Computed values

lone Mo adatom on the Pb-alloyed Ru(0001) surface, with Pb in 25% of top-layer sites
functional: RPBE
remark: the same calculation in r2SCAN+rVV10 missed its lab check on metal adatoms; the adatom is metastable, as it's lower once it enters or rearranges the surface; the added element's arrangement is assumed
adsorption energy from the free atom (negative if bound): -4.463 eV

a single W adatom on bare Si(100), with buckled dimers (p(2×2))
functional: rev-vdW-DF2
remark: the same calculation in r2SCAN+rVV10 missed its lab check on metal adatoms; it lies within the top layers, so is no ordinary adatom
adsorption energy from the free atom (negative if bound): -6.281 eV